Computed values

formula  system  functional  remark  quadrupole coupling C_Q of ¹¹⁵In [MHz]  field-gradient asymmetry η
amorphous InGaZnO4 with a low mass density of 5.24 g cm⁻³  In atom (bonded to 6 O; to 7 O without the defect; 2.93 Å from the defect) at an O vacancy holding two H (charge +2; as one H on metal and a hydroxyl; the missing O was bonded to 2 In and 2 Zn; nearest metals In at 2.0 Å, In at 2.2 Å, Zn at 2.2 Å, Zn at 2.3 Å and Ga at 3.4 Å)  r2SCAN meta-GGA  such values missed their lab check, which had only other elements; a learned potential made the glass; the sign means little, as η is near 1  170  0.97